First-principles data

compound, symmetry, functional, electron effective mass [mₑ]
Tl3Ce2NdS6, C2/m, r²SCAN+rVV10, 7.30
OsC4O4Cl2, P42/mnm, r²SCAN+rVV10, 5.70